Q: What does sX-LDA give for rhombohedral RbAlSbH in R3m, rhombohedral?
A: The theoretical smallest direct gap is 1.978 eV.